Computed values

Task: estimate the r2SCAN with semicore states result for an O atom (bonded to 3 Ga at 1.83 to 2.04 Å) in amorphous Ga2O3 (defect-free, quenched sample 3) (remark: such values missed their lab check; a learned potential made the glass).
Answer: ¹⁷O quadrupolar coupling constant C_Q 5.97 MHz

Q: What does LAK on r2SCAN geometries give for an O atom (bonded to 3 Ga; 3.24 Å from the defect) at an O vacancy holding one H (charge -1; as H on metal; the missing O was bonded to 3 In and 1 Ga; nearest metals Ga at 1.7 Å, In at 1.8 Å, In at 2.5 Å, Ga at 3.6 Å and Ga at 3.7 Å) in amorphous indium-gallium oxide (1:1 In:Ga) (remark: such values missed their lab check; a learned potential made the glass; metals trap two of the electrons, and in HSE06 such forms are almost never as stable as charge +1)?
A: The ¹⁷O quadrupolar coupling constant C_Q is 4.70 MHz.

Task: estimate the HSE06 on r2SCAN geometries result for an O atom (bonded to 1 In, 1 Ga and 1 Zn at 1.80 to 2.12 Å) in InGaZnO4 (amorphous, low density, 5.24 g/cm³) (defect-free, quenched sample 5) (remark: such values missed their lab check; a learned potential made the glass).
Answer: ¹⁷O quadrupolar coupling constant C_Q 5.79 MHz

Q: What does r2SCAN give for an O atom (bonded to 3 In and 1 Ga; 3.99 Å from the defect) at interstitial H (charge -1; as H on metal; nearest metals Zn at 1.7 Å, Zn at 1.8 Å, In at 2.6 Å, In at 2.9 Å and Ga at 3.0 Å) in amorphous phase of In-Ga-Zn-O with 5:1:6 cation stoichiometry (remark: such values missed their lab check; a learned potential made the glass; usually not the lowest form at this charge)?
A: The ¹⁷O quadrupolar coupling constant C_Q is -4.74 MHz and the ηQ is 0.27.

Q: What does HSE06 on r2SCAN geometries give for an O atom (bonded to 2 Ga and 2 Zn at 1.88 to 2.05 Å) in amorphous phase of In-Ga-Zn-O with 1:3:6 cation stoichiometry (defect-free, quenched sample 4) (remark: such values missed their lab check; a learned potential made the glass)?
A: The ¹⁷O quadrupolar coupling constant C_Q is 2.62 MHz.

Q: What does r2SCAN give for an O atom (bonded to 1 In, 1 Ga and 1 Zn; 3.29 Å from the defect) at an O vacancy (charge 0; the missing O was bonded to 1 In, 1 Ga and 2 Zn; nearest metals In at 1.5 Å, Zn at 2.2 Å, Zn at 2.3 Å, Ga at 2.7 Å and Zn at 3.5 Å) in amorphous In-Ga-Zn oxide (In:Ga:Zn = 1:1:2) (remark: such values missed their lab check; a learned potential made the glass; the sign means little, as η is near 1)?
A: The ¹⁷O quadrupolar coupling constant C_Q is -2.91 MHz and the ηQ is 0.98.

Q: What does r2SCAN with semicore states give for an O atom (bonded to 1 In, 1 Ga and 1 Zn at 1.82 to 2.16 Å) in amorphous phase of In-Ga-Zn-O with 2:2:1 cation stoichiometry (defect-free, quenched sample 1) (remark: such values missed their lab check; a learned potential made the glass)?
A: The ¹⁷O quadrupolar coupling constant C_Q is 4.37 MHz.

Task: estimate the r2SCAN with semicore states result for an O atom (bonded to 2 In and 1 Ga at 2.03 to 2.08 Å) in amorphous indium-gallium oxide (3:1 In:Ga) (defect-free, quenched sample 4) (remark: such values missed their lab check; a learned potential made the glass).
Answer: ¹⁷O quadrupolar coupling constant C_Q 5.21 MHz

Q: What does LAK on r2SCAN geometries give for an O atom (bonded to 2 Ga and 1 Zn; 3.95 Å from the defect) at an O vacancy holding one H (charge +1; as H on metal; the missing O was bonded to 2 Ga and 1 Zn; nearest metals Ga at 1.8 Å, Zn at 2.0 Å, Ga at 2.5 Å, Zn at 3.1 Å and Ga at 3.3 Å) in amorphous gallium-zinc oxide (2:1 Ga:Zn) (remark: such values missed their lab check; a learned potential made the glass)?
A: The ¹⁷O quadrupolar coupling constant C_Q is 5.72 MHz.

Q: What does LAK on r2SCAN geometries give for an O atom (bonded to 3 In and 1 Zn at 2.10 to 2.23 Å) in amorphous indium-zinc oxide (2:1 In:Zn) (defect-free, quenched sample 2) (remark: such values missed their lab check; a learned potential made the glass)?
A: The ¹⁷O quadrupolar coupling constant C_Q is 2.90 MHz.

Q: What does r2SCAN give for an O atom (bonded to 1 In, 1 Ga and 2 Zn; 2.85 Å from the defect) at interstitial H (charge +1; as a hydroxyl; nearest metals Zn at 2.3 Å, Ga at 2.4 Å, Ga at 2.7 Å, Zn at 2.8 Å and Zn at 3.2 Å) in amorphous In-Ga-Zn oxide (In:Ga:Zn = 1:1:4) (remark: such values missed their lab check; a learned potential made the glass; includes a lasting rearrangement of the glass)?
A: The ¹⁷O quadrupolar coupling constant C_Q is -2.29 MHz and the ηQ is 0.53.

Task: estimate the r2SCAN result for an O atom (bonded to 3 Ga; 3.38 Å from the defect) at an O vacancy (charge +2; the missing O was bonded to 2 Ga and 1 Zn; nearest metals Ga at 2.0 Å, Zn at 2.4 Å, Ga at 2.9 Å, Ga at 3.0 Å and Ga at 3.1 Å) in amorphous gallium-zinc oxide (5:1 Ga:Zn) (remark: such values missed their lab check; a learned potential made the glass; includes a lasting rearrangement of the glass).
Answer: ¹⁷O quadrupolar coupling constant C_Q 5.42 MHz and ηQ 0.49

Q: What does HSE06 on r2SCAN geometries give for an O atom (bonded to 1 In, 2 Ga and 1 Zn at 1.85 to 2.25 Å) in amorphous In-Ga-Zn oxide (In:Ga:Zn = 2:1:2) (defect-free, quenched sample 2) (remark: such values missed their lab check; a learned potential made the glass)?
A: The ¹⁷O quadrupolar coupling constant C_Q is 3.21 MHz.

Q: What does LAK on r2SCAN geometries give for an O atom (bonded to 1 In and 3 Zn; 3.09 Å from the defect) at an O vacancy holding one H (charge +1; as H on metal; the missing O was bonded to 4 In; nearest metals In at 2.1 Å, In at 2.2 Å, In at 2.2 Å, In at 2.4 Å and Zn at 3.5 Å) in amorphous indium-zinc oxide (1:1 In:Zn) (remark: such values missed their lab check; a learned potential made the glass)?
A: The ¹⁷O quadrupolar coupling constant C_Q is -1.04 MHz.

Task: estimate the HSE06 on r2SCAN geometries result for an O atom (bonded to 1 In, 1 Ga and 2 Zn; 3.50 Å from the defect) at interstitial H (charge -1; as a hydroxyl; nearest metals Zn at 2.5 Å, Ga at 2.6 Å, Zn at 2.6 Å, Zn at 2.6 Å and In at 2.7 Å) in amorphous phase of In-Ga-Zn-O with 3:1:2 cation stoichiometry (remark: such values missed their lab check; a learned potential made the glass; it may ionize in a larger cell; metals trap two of the electrons, and in HSE06 such forms are almost never as stable as charge +1; includes a lasting rearrangement of the glass).
Answer: ¹⁷O quadrupolar coupling constant C_Q -3.50 MHz

Task: estimate the r2SCAN with semicore states result for an O atom (bonded to 2 In, 1 Ga and 1 Zn at 1.90 to 2.27 Å) in amorphous phase of In-Ga-Zn-O with 4:1:1 cation stoichiometry (defect-free, quenched sample 1) (remark: such values missed their lab check; a learned potential made the glass; the sign means little, as η is near 1).
Answer: ¹⁷O quadrupolar coupling constant C_Q -2.57 MHz

Task: estimate the HSE06 on r2SCAN geometries result for an O atom (bonded to 1 In and 2 Ga; 3.53 Å from the defect) at an O vacancy (charge 0; the missing O was bonded to 1 Ga and 3 Zn; nearest metals Zn at 1.5 Å, Zn at 1.6 Å, Zn at 1.6 Å, Ga at 2.7 Å and In at 3.5 Å) in amorphous In-Ga-Zn oxide (In:Ga:Zn = 1:2:1) (remark: such values missed their lab check; a learned potential made the glass).
Answer: ¹⁷O quadrupolar coupling constant C_Q 6.31 MHz

Q: What does LAK on r2SCAN geometries give for an O atom (bonded to 2 Ga and 2 Zn at 1.85 to 2.09 Å) in amorphous Ga-Zn oxide (Ga:Zn = 1:1) (defect-free, quenched sample 1) (remark: such values missed their lab check; a learned potential made the glass)?
A: The ¹⁷O quadrupolar coupling constant C_Q is 3.09 MHz.

Task: estimate the LAK on r2SCAN geometries result for an O atom (bonded to 1 In and 4 Zn; 3.87 Å from the defect) at an O vacancy holding one H (charge +1; as H on metal; the missing O was bonded to 3 In; nearest metals In at 2.1 Å, In at 2.2 Å, In at 2.9 Å, In at 3.5 Å and Zn at 3.6 Å) in amorphous indium-zinc oxide (1:5 In:Zn) (remark: such values missed their lab check; a learned potential made the glass).
Answer: ¹⁷O quadrupolar coupling constant C_Q -2.45 MHz

Q: What does r2SCAN give for an O atom (bonded to 3 In and 1 Zn; 2.87 Å from the defect) at an O vacancy holding two H (charge +2; as one H on metal and a hydroxyl; the missing O was bonded to 2 In and 2 Ga; nearest metals Ga at 1.8 Å, Ga at 2.2 Å, In at 2.4 Å, In at 2.5 Å and Zn at 3.5 Å) in amorphous In-Ga-Zn oxide (In:Ga:Zn = 4:2:3) (remark: such values missed their lab check; a learned potential made the glass)?
A: The ¹⁷O quadrupolar coupling constant C_Q is -2.14 MHz and the ηQ is 0.51.

Q: What does r2SCAN with semicore states give for an O atom (bonded to 2 In and 1 Ga at 1.82 to 2.18 Å) in amorphous In-Ga-Zn oxide (In:Ga:Zn = 5:1:3) (defect-free, quenched sample 3) (remark: such values missed their lab check; a learned potential made the glass)?
A: The ¹⁷O quadrupolar coupling constant C_Q is 5.48 MHz.

Q: What does HSE06 on r2SCAN geometries give for an O atom (bonded to 3 In and 1 Zn at 2.02 to 2.34 Å) in amorphous phase of In-Ga-Zn-O with 3:2:1 cation stoichiometry (defect-free, quenched sample 1) (remark: such values missed their lab check; a learned potential made the glass)?
A: The ¹⁷O quadrupolar coupling constant C_Q is 3.47 MHz.

Q: What does HSE06 on r2SCAN geometries give for an O atom (bonded to 4 In; 3.06 Å from the defect) at interstitial H (charge -1; as H on metal; nearest metals In at 1.8 Å, In at 1.8 Å, In at 3.2 Å, In at 3.3 Å and In at 3.5 Å) in amorphous In-Ga-Zn oxide (In:Ga:Zn = 10:1:1) (remark: such values missed their lab check; a learned potential made the glass; usually not the lowest form at this charge; includes a lasting rearrangement of the glass)?
A: The ¹⁷O quadrupolar coupling constant C_Q is -3.01 MHz.

Q: What does LAK on r2SCAN geometries give for an O atom (bonded to 1 In, 1 Ga and 2 Zn at 1.86 to 2.20 Å) in amorphous phase of In-Ga-Zn-O with 1:4:1 cation stoichiometry (defect-free, quenched sample 2) (remark: such values missed their lab check; a learned potential made the glass)?
A: The ¹⁷O quadrupolar coupling constant C_Q is -2.92 MHz.

Q: What does HSE06 on r2SCAN geometries give for an O atom (bonded to 3 In; 3.06 Å from the defect) at an O vacancy (charge 0; the missing O was bonded to 3 In; nearest metals In at 1.5 Å, In at 2.0 Å, In at 2.3 Å, In at 3.4 Å and In at 3.6 Å) in amorphous In2O3 (remark: such values missed their lab check; a learned potential made the glass; it may ionize in a larger cell)?
A: The ¹⁷O quadrupolar coupling constant C_Q is 6.22 MHz.

Task: estimate the r2SCAN result for an O atom (bonded to 3 In and 1 Ga at 1.94 to 2.42 Å) in amorphous indium-gallium oxide (2:1 In:Ga) (defect-free, quenched sample 2) (remark: such values missed their lab check; a learned potential made the glass).
Answer: ¹⁷O quadrupolar coupling constant C_Q -1.28 MHz and ηQ 0.25

Q: What does HSE06 on r2SCAN geometries give for an O atom (bonded to 2 In and 2 Ga; to 1 In and 2 Ga without the defect; 2.93 Å from the defect) at an O vacancy (charge +2; the missing O was bonded to 1 In and 2 Ga; nearest metals Ga at 1.8 Å, Ga at 2.2 Å, In at 2.7 Å, Ga at 3.5 Å and Ga at 3.5 Å) in amorphous indium-gallium oxide (1:2 In:Ga) (remark: such values missed their lab check; a learned potential made the glass; includes a lasting rearrangement of the glass)?
A: The ¹⁷O quadrupolar coupling constant C_Q is 3.28 MHz.

Task: estimate the HSE06 on r2SCAN geometries result for an O atom (bonded to 3 Ga; 3.08 Å from the defect) at an O vacancy (charge +2; the missing O was bonded to 3 Ga; nearest metals Ga at 2.1 Å, Ga at 2.6 Å, Ga at 2.7 Å, Ga at 3.1 Å and Ga at 3.4 Å) in amorphous indium-gallium oxide (1:5 In:Ga) (remark: such values missed their lab check; a learned potential made the glass; includes a lasting rearrangement of the glass).
Answer: ¹⁷O quadrupolar coupling constant C_Q 3.64 MHz